First-principles data

FePt2Ni9 [No. 123], +2% biaxial strain in the (110) plane
functional: CHGNet 0.3.0 (machine-learned potential)
energy relative to the unstrained structure: 6.527 meV per atom
mean in-plane stress σ∥ (positive = tensile): 4.368 GPa

ZnTe [F-43m], +3% biaxial strain in the (001) plane
functional: MACE-MPA-0 (machine-learned potential)
energy relative to the unstrained structure: 8.667 meV per atom
mean in-plane stress σ∥ (positive = tensile): 1.514 GPa

Si4GeSn3 [No. 3], +1.5% shear strain between [001] and [010]
functional: PET-OMat-S (machine-learned potential)
energy relative to the unstrained structure: 0.858 meV per atom
shearing stress: 0.674 GPa

MgCd2S2Se [No. 156], -0.8% biaxial strain in the (11-20) plane
functional: MACE-MPA-0 (machine-learned potential)
energy relative to the unstrained structure: 0.763 meV per atom
mean in-plane stress σ∥ (positive = tensile): -0.575 GPa

Sc4In3YN8 [No. 6], +1.6% biaxial strain in the (001) plane, other dimensions held
functional: DFT-r2SCAN
energy relative to the unstrained structure: 8.807 meV per atom
mean in-plane stress σ∥ (positive = tensile): 7.317 GPa

Pb2ZrTiO6 [I4mm], +2.4% uniaxial strain along [001], other dimensions held
functional: DFT-PBEsol
energy relative to the unstrained structure: 2.137 meV per atom
tension-positive uniaxial stress: 2.332 GPa

ZrSnS4 [No. 156], +3% shear strain between [1-100] and [0001]
functional: PET-OMat-S+D3(BJ) (machine-learned potential)
energy relative to the unstrained structure: 0.483 meV per atom
shearing stress: 0.236 GPa

Pb2CuTeO6 [No. 87], -1% biaxial strain in the (001) plane
functional: SevenNet-l3i5 (machine-learned potential)
energy relative to the unstrained structure: 1.608 meV per atom
mean in-plane stress σ∥ (positive = tensile): -1.999 GPa

WCSe, sheet, +3% biaxial strain in its plane
functional: PET-OMAD-S (machine-learned potential)
energy relative to the unstrained structure: 10.36 meV per atom
average in-plane stress σ2D (+ tensile, − compressive): 2.785 N/m

Ag2PbGeTe4 [Ama2], -0.8% biaxial strain in the (001) plane
functional: PET-OMat-S (machine-learned potential)
energy relative to the unstrained structure: 0.500 meV per atom
mean in-plane stress σ∥ (positive = tensile): -0.309 GPa

CrTaS4 [No. 65], +1.5% uniaxial strain along [010], other dimensions held
functional: MACE-MPA-0 (machine-learned potential)
energy relative to the unstrained structure: 1.925 meV per atom
tension-positive uniaxial stress: 2.066 GPa

CsSbP2O8 [P-3], +0.8% uniaxial strain along [0001]
functional: MACE-MPA-0 (machine-learned potential)
energy relative to the unstrained structure: 0.144 meV per atom
tension-positive uniaxial stress: 0.354 GPa

Co3Pd [P-3m1], +1.5% uniaxial strain along [0001]
functional: PET-OMat-S (machine-learned potential)
energy relative to the unstrained structure: 2.157 meV per atom
tension-positive uniaxial stress: 3.736 GPa

HfZr3O8 [No. 21], +3% biaxial strain in the (100) plane
functional: DFT (LDA)
energy relative to the unstrained structure: 13.09 meV per atom
mean in-plane stress σ∥ (positive = tensile): 5.196 GPa

MgZnCl4 [No. 12], +1.6% biaxial strain in the (100) plane
functional: r2SCAN+D4
remark: doubtful: it includes the strain energy of another functional's geometry
energy relative to the unstrained structure: 3.741 meV per atom

ZrNb5CN5 [P4mm], +0.8% uniaxial strain along [001]
functional: DFT-PBEsol
remark: doubtful
energy relative to the unstrained structure: 1.175 meV per atom

Co4Cu3 [P3m1], +1.5% shear strain between [1-100] and [11-20]
functional: PET-OMat-S (machine-learned potential)
energy relative to the unstrained structure: 0.565 meV per atom
shearing stress: 1.063 GPa

WRe7 [No. 47], -1.5% uniaxial strain along [100]
functional: SevenNet-0 (machine-learned potential)
energy relative to the unstrained structure: 1.229 meV per atom
tension-positive uniaxial stress: -1.787 GPa

LaLuO3 [P3m1], +1.6% uniaxial strain along [0001], other dimensions held
functional: AM05
energy relative to the unstrained structure: 1.547 meV per atom
tension-positive uniaxial stress: 2.252 GPa

CdZn2O3 [I-4m2], -0.75% biaxial strain in the (001) plane
functional: DFT-PBEsol
energy relative to the unstrained structure: 0.331 meV per atom
mean in-plane stress σ∥ (positive = tensile): -0.629 GPa

BaCaHf2O6 [Pm], +2.25% uniaxial strain along [010], other dimensions held
functional: DFT-PBEsol
energy relative to the unstrained structure: 5.860 meV per atom
tension-positive uniaxial stress: 5.878 GPa

Bi2RuFeO6 [R3], -0.8% uniaxial strain along [0001]
functional: DFT-PBEsol
remark: doubtful
energy relative to the unstrained structure: 0.158 meV per atom
tension-positive uniaxial stress: -0.479 GPa

BaSrTi2O6 [No. 225], +1% uniaxial strain along [110]
functional: DFT-PBE
energy relative to the unstrained structure: 1.011 meV per atom
tension-positive uniaxial stress: 2.644 GPa

MgCd2Zn3O6 [No. 21], +3% shear strain between [100] and [010]
functional: DFT-PBE
energy relative to the unstrained structure: 2.048 meV per atom
shearing stress: 1.569 GPa